When the (100) surface of MgNiIn (Pnma) (4.3 Å film) is calculated with PBEsol, the work function Φ is 3.62 eV.